Q: What does HSE06 on r2SCAN geometries give for a Zn atom (bonded to 4 O; 3.58 Å from the defect) at interstitial H (charge -1; as H on metal; nearest metals Zn at 1.6 Å, In at 2.1 Å, Ga at 2.3 Å, Ga at 2.9 Å and Ga at 3.0 Å) in amorphous InGaZnO4 (cooled at 270 K/ps) (remark: such values missed their lab check; a learned potential made the glass; usually not the lowest form at this charge)?
A: The ⁶⁷Zn quadrupolar coupling constant C_Q is 19.4 MHz.